Computed values

## h-BN, biaxially strained by +1.5% in the (0001) plane
rev-vdW-DF2 results
energy relative to the unstrained structure: 12.90 meV atom⁻¹
mean in-plane stress σ$_{∥}$ (positive = tensile): 14.90 GPa

## Ga3AlPAs3 (Amm2), -0.8% uniaxial strain along [010]
GFN1-xTB (tight binding) results
energy relative to the unstrained structure: 0.356 meV atom⁻¹
applied uniaxial stress (σ > 0 for tension): -0.687 GPa